DFT results

Calculations on B at the Hf position in monoclinic hafnium oxide (charge 0, spin 1/2, about C1 symmetry, nucleus: O with 3 Hf at 2.05 to 2.10 Å, 2.83 Å from the atom with the most spin) with r²SCAN on HSE06 geometries (remark: in a test radical the isotropic part was over 25% off the all-electron value) yield an isotropic part of the ¹⁷O hyperfine tensor of -5.13 MHz and an anisotropic part b of the ¹⁷O hyperfine interaction (A∥ = a$_{iso}$ + 2b) of -3.27 MHz. Calculations on Fe at the Si position in alpha-quartz silica [P3$_2$21] (charge -1, spin 5/2, about C2 symmetry, nucleus: O with 2 Si at 1.60 to 1.63 Å, 4.03 Å from the atom with the most spin, mean of 2 alike) with PBEsol on HSE06 geometries yield an isotropic part of the ¹⁷O hyperfine tensor of -0.49 MHz, an anisotropic part b of the ¹⁷O hyperfine interaction (A∥ = a$_{iso}$ + 2b) of -0.24 MHz, a ¹⁷O C$_Q$ of -4.88 MHz and an atomic spin population (Voronoi partitioning) of 0.004 electrons.